Formula  System  Method  Remark  Result
amorphous SiO2 with 4.1 F per nm²  C atom (in CH3; bonded to 3 H, and to Si of the surface) of reacted AlMe2Cl (split into CH3AlCl (on O) and CH3 (on Si)), coverage 0.69 per nm²  r²SCAN on r²SCAN+rVV10 geometries  one small patch, and a learned potential made the glass; the surface is metastable, as it has a lower form; other products may be lower  C Bader charge (ground state) -0.82 e; Bader atomic charge q(C) in the core-hole final state, hole charge counted -1.47 e; extra electrons in the adsorbate's Bader volumes with the core hole relative to the ground state (overestimate of charge transfer) 0.22
bare Ru(0001)  C atom (bonded to 3 H and N; one of 6 alike) of intact adsorbed SiH(NMe2)3, coverage 0.99 per nm²  r²SCAN on r²SCAN+rVV10 geometries  at best metastable, as a reacted form is lower  C Bader charge (ground state) 0.23 e; Bader atomic charge q(C) in the core-hole final state, hole charge counted -0.82 e; extra electrons in the adsorbate's Bader volumes with the core hole relative to the ground state (overestimate of charge transfer) 0.56; range of initial-state C 1s core-level shifts among like atoms (max − min) 0.17 eV
bare monoclinic HfO2(001)  C atom (bonded to 3 H and C) of intact adsorbed acetic acid, coverage 0.95 per nm²  r²SCAN on r²SCAN+rVV10 geometries  the surface is metastable, as it has a lower form; at best metastable, as a reacted form is lower; a bond of the surface opens  C Bader charge (ground state) 0.04 e; Bader atomic charge q(C) in the core-hole final state, hole charge counted -1.07 e; extra electrons in the adsorbate's Bader volumes with the core hole relative to the ground state (overestimate of charge transfer) 0.21
clean RuAl(110)  C atom (in CF; bonded to F, and to 2 Ru of the surface) of reacted CF2 (split into CF (on Ru) and F (on Al)), adsorbate coverage of 1.00 per nm²  r²SCAN on r²SCAN+rVV10 geometries  other products may be lower  C Bader charge (ground state) -0.03 e; Bader atomic charge q(C) in the core-hole final state, hole charge counted -0.48 e; extra electrons in the adsorbate's Bader volumes with the core hole relative to the ground state (overestimate of charge transfer) 1.17
F-terminated Si(100)-(2×1) (one F per dimer atom)  C atom (in C7H5CoO2; bonded to O and Co) of reacted CoCp(CO)2 (inserted into a surface Si-Si bond), adsorbate coverage of 0.85 per nm²  r²SCAN on r²SCAN+rVV10 geometries  other products may be lower; less sure, as electrons probably drifted into a level that the hole pulls down  Bader atomic charge q(C) in the core-hole final state, hole charge counted 0.40 e; extra electrons in the adsorbate's Bader volumes with the core hole relative to the ground state (overestimate of charge transfer) 0.27
O-covered Mo(110) (0.50 ML, threefold sites, 2×1)  C atom (bonded to 3 H and C) of intact adsorbed BuSH, adsorbate coverage of 0.89 per nm²  r²SCAN on r²SCAN+rVV10 geometries  at best metastable, as a reacted form is lower  C Bader charge (ground state) -0.04 e